compound  space group  system  functional  remark  formation energy [eV atom⁻¹]
Hg3Rb2S8Sn2  P-1  -  HSE  doubtful: it relaxed to a cell whose proportions differ from the given one's by over 8%  -0.61
Hf2FeCu  Fm-3m  -  r²SCAN  -  -0.12
Ti6W3Co2Ni  Cmmm  -  DFT-LDA  doubtful: it includes the strain energy of another functional's geometry  -0.22
As2Ga3P  Cc  -  HSE  -  -0.48
Co2FePt  P4/mmm  -  MS-B86bl  doubtful: it includes the strain energy of another functional's geometry  -0.18
Co5Fe2Ni2Pd3  C2/m  -  PET-OMat-S (machine-learned potential)  -  0.01
Al2CuNi2Pt  P4mm  -  r²SCAN-L  doubtful: it includes the strain energy of another functional's geometry  -0.44
TiGeTe6  C2/m  sheet, 1 layer  HSE06+D3(BJ)  doubtful: it includes the strain energy of another functional's geometry  -0.16
BaFeLaO6Sr  F-43m  -  WC  not the ground state  -2.42
NV8  P42/mnm  -  r²SCAN  -  -0.39
LiLuSeS  P1  -  PET-MAD-S 1.6 (machine-learned potential)  -  -2.02
Mo2SSeTe2  Cm  sheet, 1 layer  r²SCAN  doubtful: it includes the strain energy of another functional's geometry  -0.55
AsBi6Sb3Se4  P1  -  DFT-LDA  doubtful: it includes the strain energy of another functional's geometry  -0.11
As2Li4Sr  R-3m  -  PET-OMAD-S+D3(BJ) (machine-learned potential)  -  -0.92
Ta2Re4W  C2/m  -  HSE  -  -0.19
Nb2PtSe6  C2/m  freestanding sheet, 1 layer  HSE06+D3(BJ)  doubtful: it includes the strain energy of another functional's geometry  -0.62
Ba2BiAs5  Cm  -  r²SCAN  -  -0.75
AlPd4Sc5  P4/mmm  -  WC  doubtful: it includes the strain energy of another functional's geometry  -0.83
PbSSeSn  R-3m  -  GGA-PBEsol  -  -0.50
BiLu2O8V  I-4  -  r²SCAN+rVV10  doubtful: it includes the strain energy of another functional's geometry  -2.77
HfMgSb4SrZr  P-1  -  r²SCAN  -  -0.70
Mg4GaSn  P4/mmm  -  r²SCAN+D3(BJ)-ATM  -  -0.17
ordered Hf0.5Zr0.5Pd6In  I4/mmm  -  GGA-PBEsol  -  -0.70
Fe2Ta5Ti  P-4m2  -  MACE-MPA-0 (machine-learned potential)  -  -0.01
AlRu4Ti5  P4/mmm  -  GGA-PBEsol  -  -0.66
AgBiSr  Pnma  -  MACE-MPA-0 (machine-learned potential)  -  -0.62
Co3IrTe8  C2/m  freestanding sheet, 1 layer  r²SCAN+rVV10  -  -0.03
NbTa8V5  Pm  -  r²SCAN  doubtful: it includes the strain energy of another functional's geometry  0.04
ordered CdPtSi0.25Ge0.75  Pm  -  OFR2  doubtful: it includes the strain energy of another functional's geometry  -0.33
HfN4NbZr2  R-3m  -  PET-OMat-S (machine-learned potential)  -  -1.60
BeCdSSe  P3m1  -  r²SCAN+rVV10  doubtful: it includes the strain energy of another functional's geometry  -0.74
HfN6Ti4Zr  Cm  -  WC  -  -2.13